Calculated properties

According to r2SCAN ΔSCF on r2SCAN+rVV10 geometries, a surface Hf atom (bonded to 6 O, and to Cl of the adsorbate; 2.0 Å below the adsorbate-free surface's top heavy atom; one of 3 alike) beside the adsorbed product of the step O-H* + WCl5 → O-WCl4* + HCl on hydroxylated monoclinic HfO2(-111) surface (2.3 terminal OH/nm², 2.3 bridging OH/nm²) (surface concentration Γ = 0.76 nm⁻²) (remark: its lab check passed, but had no case like this; the product may have lower forms; less sure for a transition metal in a compound) has a hafnium 4f7/2 core-electron binding energy shift (ΔCEBE) from the same level in the substrate of 0.22 eV, an initial-state Hf 4f7/2 chemical shift referenced to the substrate signal of 0.26 eV and a final-state term of ΔEB(Hf 4f7/2) relative to the substrate peak of -0.04 eV.
According to RPBE//r2SCAN+rVV10, the reaction In* + 3 F* + PEt3(g) → In vacancy + InF3(PEt3)(g) at a top In atom (originally bonded to 6 F) on (01-12)-oriented InF3 surface (1.17 nm² surface cell) (remark: not checked against measurements) has an overall reaction energy per atom removed of 1.94 eV.
At the rev-vdW-DF2 level, MoCl5 on the Si-terminated (112) surface of tetragonal MoSi2 bearing 6.5 CH3 species per nm² (surface cell area 1.24 nm²) (remark: the surface itself rearranges; includes a transfer of charge that depends on the cell, and is probably overstated; it may split as it lands; the layer has a lower arrangement that the search missed; may include a further rebuilding of the surface) shows a net atoms-in-molecules (AIM) charge of the adsorbate of -0.66 e, an adsorbate-induced work function change of 1.61 eV and a highest harmonic vibrational frequency of the adsorbate of 403 cm-1.
According to r2SCAN+rVV10, the band of the antisymmetric deformation of CH3 bonded to N (12 modes per cell) at the reacting site after the step O-SiMe3* + Sn(NMe2)4 → O-Sn(NMe2)3* + SiMe3(NMe2) (earlier: SiMe3(NMe2) binds at O-H and loses NMe2 as HNMe2) on α-cristobalite SiO2(101) surface with 4.9 single silanol groups per nm² (cell area 1.6 nm²) (remark: such values missed their lab check in r2SCAN+rVV10; the product may have lower forms) has a harmonic freq. (intensity-weighted avg.) of 1483 cm-1 and a harmonic band position after H → D exchange of 1066 cm-1.
According to HSE06 (partly with r2SCAN force constants) + T-matrix and Boltzmann transport, Pb on the Ga site in ZnInGaO4 (R3m) (ordered approximant, 1e20 defects/cc, each with charge +1, excl. free-carrier scattering, directional avg.) (remark: the same calculation in r2SCAN missed its lab check on dopants that give free carriers; the defect's scattering is probably a little low; the real, disordered material conducts heat much less well) has a κL (300 K, defect IFC perturbation only) of 22.9 W m-1 K-1.
At the LAK on r2SCAN geometries level, AlP (space group F-43m) doped with 3.8×10²⁰ cm⁻³ O occupying 1.56% of the P sublattice (periodic doping, neutral charge state, lattice vectors held at pristine r2SCAN values, 3m symmetry at the dopant, SOC off) (remark: not checked against measurements; one dopant per cell can't show mixed charge states) shows a host-band free-carrier count per dopant of 0.00.
At the r2SCAN+rVV10 level, the etch step H(g) → H (on the site's neighbour N), with the surface's Si-N parted (the first reaction of H• near the Si-N back bond of (*N)2SiF2; once the site has reacted with 1 HF) on amorphous Si3N4 with surface concentrations [F] = 4.3 nm⁻² and [NH] = 4.3 nm⁻² (near the site: one N that starts bonded to Si at 1.72, Si at 1.74 and Si at 1.77 Å, 1.16 nm² cell) (remark: one patch of a glass that a learned potential made; one site of one small amorphous model; the surface is metastable, as it has a lower form) shows a Hirshfeld charge on the reacting H atom at the transition state of 0.03 e.
According to r2SCAN+rVV10, the reaction O-H* + TiCp(NMe2)3 → O-Ti(C5H5)(NMe2)2* + HNMe2 (first ligand exchange) on hydroxylated α-Al2O3 (0001) with a bridging OH density of 15.3 nm⁻² (1.37 nm² supercell) has a vacuum-referenced highest occupied level of the unreacted slab of -5.57 eV, a lowest unoccupied energy level of the starting slab with respect to vacuum of -0.60 eV, a Δμz per cell at the TS relative to the surface before reaction (z along the outward normal) of -0.27 e Å and a Hirshfeld charge on the reacting H atom in the transition state of 0.07 e.
At the r2SCAN ΔSCF on r2SCAN+rVV10 geometries level, a surface Ga atom (bonded to 3 O, and to N of the adsorbate; 0.2 Å below the adsorbate-free surface's top heavy atom) beside reacted trisilylamine (split into H8NSi3 (on Ga and O) and H (on Ga)) on adsorbate-free β-Ga2O3(010) (surface concentration Γ = 0.73 nm⁻²) (remark: its lab check passed, but had no case like this; the surface is metastable, as it has a lower form; its calibration, in a metal, may not carry over; other products may be lower) shows a Ga 2p3/2 core-level binding energy (CLBE, from the surface's pre-adsorption vacuum level, aligned to one measured peak) of 1123.19 eV.
According to transition-state theory on RPBE//r2SCAN+rVV10, the etch step (*Ge)(*GeH)2GeF + HF(g) + H2O(g) → (*GeH)2GeF2 + *GeH + H2O(g) (HF breaking the Ge-Ge back bond, with H2O as the proton's relay) on H-Ge(110) surface with each top Ge atom singly terminated (1.36 nm² surface cell) (remark: r2SCAN+rVV10 missed its lab check on barriers; a higher saddle may lie on the way; a lower path may exist) has a log10 of the rate constant in s⁻¹ for reaction from the adsorbed state at 25 °C of -23.5, a log10 of the rate constant in s⁻¹ for reaction from the adsorbed state at 250 °C of -8.7 and a log10 of the rate constant in s⁻¹ for reaction from the adsorbed state at 600 °C of -0.9.
At the HSE06-D3//r2SCAN+rVV10 level, CO adsorbed on hydroxylated monoclinic ZrO2(-111), with 2.3 terminal OH, 2.3 bridging OH and 2.3 H2O per nm² (coverage 0.75 per nm², intact) (remark: not checked against measurements) shows an electronic adsorption energy ΔE_ads, exothermic negative of -0.46 eV.
According to PBE0-D3(BJ)/SMD//B3LYP-D4, the aqueous cleavage of the In-N bond of InF2(H2O)-NHIn(OH)2(H2O) (a cluster model of InN) by water (3 further explicit waters, in pure water, hydrolysis) (remark: this method missed its lab check; includes the metal's uptake of water; the metal may hold too few waters; forms with a further bridge, which can be much lower, were left out) has a relative Gibbs energy of the pre-reactive complex (25 °C, separated reactants as zero) of -41.8 kJ mol⁻¹, a relative free energy of the transition state with respect to the separated reactants, In-N scission and H transfer at 25 °C of 20.7 kJ mol⁻¹ and a relative Gibbs energy of the post-reaction complex (25 °C, separated reactants as zero) of -45.4 kJ mol⁻¹.
At the HSE level, Si on the Hf site complexed with Al on the Zr site in ordered Hf0.5Zr0.5O2 (Pc) (polar orthorhombic phase, Hf and Zr in alternate (001) planes, charge 0, spin 1/2, about C1 symmetry, nucleus: Hf with 7 O at 2.09 to 2.25 Å, 3.66 Å from the atom with the most spin) (remark: a lower, rearranged state exists; the isotropic part lacks core polarization) shows a hafnium-177 hyperfine interaction tensor eigenvalue closest to zero of -6.79 MHz, a ¹⁷⁷Hf principal hyperfine coupling constant (middle by magnitude) of -7.33 MHz and a ¹⁷⁷Hf principal hyperfine coupling constant (largest in magnitude) of -7.62 MHz.
According to r²SCAN, a Ga atom (bonded to 5 O; 3.68 Å from the defect) at an O vacancy holding one H (charge +1; as H on metal; the missing O was bonded to 1 In and 2 Ga; nearest metals Ga at 1.9 Å, In at 2.3 Å, Ga at 2.5 Å, Ga at 2.8 Å and Ga at 3.5 Å) in a-InGaO (In:Ga = 1:2) (remark: such values missed their lab check; a learned potential made the glass; the sign means little, as η is near 1) has a ⁷¹Ga quadrupolar coupling constant C_Q of -22.7 MHz and an EFG asymmetry parameter η of 0.96.
At the CCSD(T)//PBE0-D3(BJ) level, the gas-phase reaction RuBr3 + SiH4 → RuHBr2 + SiH3Br (remark: not checked against measurements; the program warned about an electronic state) shows a heat of reaction at 298 K (ΔH, negative if exothermic) of -40.4 kJ mol⁻¹.
According to HSE, a Ga-site vacancy complexed with S on the N site in wurtzite GaN (charge +1, spin 3/2, about C3v symmetry, nucleus: Ga with 4 N at 1.94 to 1.98 Å, 4.95 Å from the atom with the most spin) (remark: the ground state is unsure; the isotropic part lacks core polarization) has a ⁶⁹Ga principal hyperfine coupling constant (smallest in magnitude) of -1.95 MHz, a ⁶⁹Ga A-tensor eigenvalue of intermediate magnitude of -2.52 MHz and a ⁶⁹Ga principal hyperfine coupling constant (largest in magnitude) of -2.52 MHz.